Computed values

When an O atom (bonded to 3 Ga and 1 Zn; 3.04 Å from the defect) at an O vacancy (charge 0; the missing O was bonded to 2 Ga and 1 Zn; nearest metals Ga at 1.5 Å, Ga at 1.6 Å, Zn at 2.2 Å, Zn at 3.6 Å and Zn at 3.6 Å) in amorphous 1:4:1 indium-gallium-zinc oxide is calculated with DFT-r2SCAN (remark: such values missed their lab check; a learned potential made the glass), the C_Q(¹⁷O) is -2.13 MHz and the asymmetry η$_{Q}$ of the quadrupole coupling tensor is 0.85.
We ran LAK on r2SCAN geometries on an O atom (bonded to 2 In and 2 Zn; 3.16 Å from the defect) at an O vacancy (charge +2; the missing O was bonded to 4 In; nearest metals In at 1.7 Å, In at 2.5 Å, In at 2.7 Å, In at 2.7 Å and Zn at 3.5 Å) in amorphous InZnO_x (In/Zn = 1/1) (remark: such values missed their lab check; a learned potential made the glass; the structure isn't a minimum in HSE06) and found that its C_Q(¹⁷O) is 2.72 MHz.
When an O atom (bonded to 1 In and 2 Ga; to 2 In and 2 Ga without the defect; 2.85 Å from the defect) at an O vacancy (charge +2; the missing O was bonded to 1 In, 1 Ga and 2 Zn; nearest metals Ga at 2.3 Å, Zn at 2.3 Å, Zn at 2.5 Å, In at 2.6 Å and Zn at 3.1 Å) in amorphous 3:2:1 indium-gallium-zinc oxide is calculated with DFT-r2SCAN (remark: such values missed their lab check; a learned potential made the glass; the sign means little, as η is near 1), the C_Q(¹⁷O) is 4.46 MHz and the asymmetry η$_{Q}$ of the quadrupole coupling tensor is 0.92.
When an O atom (bonded to 1 Ga and 3 Zn at 1.87 to 2.18 Å) in amorphous 2:1:2 indium-gallium-zinc oxide (quenched, defect-free, sample ID 7) is calculated with HSE06 on r2SCAN geometries (remark: such values missed their lab check; a learned potential made the glass), the C_Q(¹⁷O) is 3.48 MHz.
When an O atom (bonded to 3 Ga at 1.87 to 2.04 Å) in amorphous GaZnO_x (Ga/Zn = 5/1) (quenched, defect-free, sample ID 5) is calculated with HSE06 on r2SCAN geometries (remark: such values missed their lab check; a learned potential made the glass), the C_Q(¹⁷O) is 4.85 MHz.
We ran HSE06 on r2SCAN geometries on an O atom (bonded to 3 Ga; 2.81 Å from the defect) at interstitial H (charge -1; as a hydroxyl; nearest metals Ga at 2.2 Å, Ga at 2.4 Å, In at 2.7 Å, In at 3.0 Å and Ga at 3.2 Å) in amorphous In-Ga oxide (In:Ga = 1:5) (remark: such values missed their lab check; a learned potential made the glass; metals trap two of the electrons, and in HSE06 such forms are almost never as stable as charge +1; includes a lasting rearrangement of the glass) and found that its C_Q(¹⁷O) is 7.32 MHz.
We ran LAK on r2SCAN geometries on an O atom (bonded to 1 In and 2 Zn; 3.01 Å from the defect) at interstitial H (charge -1; as H on metal; nearest metals Zn at 1.6 Å, Ga at 1.7 Å, Ga at 3.5 Å, In at 3.5 Å and In at 3.6 Å) in amorphous In-Ga-Zn oxide (In:Ga:Zn = 1:1:2) (remark: such values missed their lab check; a learned potential made the glass; usually not the lowest form at this charge) and found that its C_Q(¹⁷O) is 3.86 MHz.
When an O atom (bonded to 1 In and 2 Ga at 1.83 to 2.16 Å) in amorphous InGaO_x (In/Ga = 1/2) (quenched, defect-free, sample ID 3) is calculated with DFT-r2SCAN (remark: such values missed their lab check; a learned potential made the glass; the sign means little, as η is near 1), the C_Q(¹⁷O) is 4.47 MHz and the asymmetry η$_{Q}$ of the quadrupole coupling tensor is 0.94.
We ran LAK on r2SCAN geometries on an O atom (bonded to 4 In; 3.04 Å from the defect) at an O vacancy with one H 2.3 Å away (charge -1; as H on metal; the missing O was bonded to 4 In; the metals nearest to the vacant site are Ga at 1.6 Å, In at 2.2 Å, In at 2.3 Å, In at 2.6 Å and In at 3.7 Å) in amorphous InGaO_x (In/Ga = 3/1) (remark: such values missed their lab check; a learned potential made the glass; it may ionize in a larger cell; metals trap two of the electrons, and in HSE06 such forms are almost never as stable as charge +1) and found that its C_Q(¹⁷O) is 1.58 MHz.
We ran LAK on r2SCAN geometries on an O atom (bonded to 1 In, 1 Ga and 2 Zn; 3.54 Å from the defect) at an O vacancy holding one H (charge -1; as H on metal; the missing O was bonded to 1 In, 1 Ga and 2 Zn; nearest metals Zn at 1.5 Å, Ga at 1.7 Å, Zn at 2.0 Å, In at 2.6 Å and Ga at 3.5 Å) in amorphous 1:3:6 indium-gallium-zinc oxide (remark: such values missed their lab check; a learned potential made the glass; metals trap two of the electrons, and in HSE06 such forms are almost never as stable as charge +1) and found that its C_Q(¹⁷O) is 2.79 MHz.
When an O atom (of a hydroxyl; neighbours Zn at 2.06 Å (which has 4 O), In at 2.20 Å (6 O), In at 2.32 Å (6 O); H at 0.983 Å; 0.98 Å from the defect) at interstitial H (charge +1; as a hydroxyl; nearest metals Zn at 2.4 Å, Ga at 2.4 Å, In at 2.6 Å, In at 2.6 Å and In at 2.7 Å) in amorphous In-Ga-Zn oxide (In:Ga:Zn = 1:2:1) is calculated with HSE06 on r2SCAN geometries (remark: such values missed their lab check; a learned potential made the glass), the C_Q(¹⁷O) is -4.91 MHz and the asymmetry η$_{Q}$ of the quadrupole coupling tensor is 0.52.
When an O atom (bonded to 4 In at 2.07 to 2.33 Å) in amorphous 10:1:1 indium-gallium-zinc oxide (quenched, defect-free, sample ID 6) is calculated with DFT-r2SCAN (remark: such values missed their lab check; a learned potential made the glass), the C_Q(¹⁷O) is 1.63 MHz and the asymmetry η$_{Q}$ of the quadrupole coupling tensor is 0.56.
When an O atom (bonded to 1 Ga and 3 Zn; 2.83 Å from the defect) at an O vacancy holding two H (charge +2; as one H on metal and a hydroxyl; the missing O was bonded to 2 Ga and 1 Zn; nearest metals Ga at 1.5 Å, Zn at 2.4 Å, Ga at 2.5 Å, Zn at 3.1 Å and Zn at 3.3 Å) in amorphous GaZnO_x (Ga/Zn = 1/1) is calculated with HSE06 on r2SCAN geometries (remark: such values missed their lab check; a learned potential made the glass; the sign means little, as η is near 1), the C_Q(¹⁷O) is -2.27 MHz.
We ran DFT-r2SCAN on an O atom (bonded to 2 Ga and 1 Zn; to 3 Ga and 1 Zn without the defect; 2.42 Å from the defect) at an O vacancy (charge +2; the missing O was bonded to 3 Ga and 1 Zn; nearest metals Ga at 2.1 Å, Ga at 2.3 Å, Ga at 2.3 Å, Zn at 2.4 Å and Ga at 3.0 Å) in amorphous 1:3:2 indium-gallium-zinc oxide (remark: such values missed their lab check; a learned potential made the glass; the sign means little, as η is near 1) and found that its C_Q(¹⁷O) is -3.25 MHz and its asymmetry η$_{Q}$ of the quadrupole coupling tensor is 0.96.
We ran LAK on r2SCAN geometries on an O atom (bonded to 2 In, 1 Ga and 1 Zn; 3.10 Å from the defect) at an O vacancy (charge 0; the missing O was bonded to 1 In, 1 Ga and 1 Zn; nearest metals Ga at 1.7 Å, Zn at 1.7 Å, In at 2.2 Å, In at 3.0 Å and Zn at 3.3 Å) in amorphous 2:1:3 indium-gallium-zinc oxide (remark: such values missed their lab check; a learned potential made the glass) and found that its C_Q(¹⁷O) is -1.41 MHz.
When an O atom (bonded to 3 Ga; 2.98 Å from the defect) at interstitial H (charge +1; as a hydroxyl; nearest metals Ga at 2.3 Å, Ga at 2.6 Å, Ga at 2.7 Å, Ga at 3.1 Å and Ga at 3.3 Å) in amorphous Ga-Zn oxide (Ga:Zn = 2:1) is calculated with LAK on r2SCAN geometries (remark: such values missed their lab check; a learned potential made the glass; includes a lasting rearrangement of the glass), the C_Q(¹⁷O) is 5.72 MHz.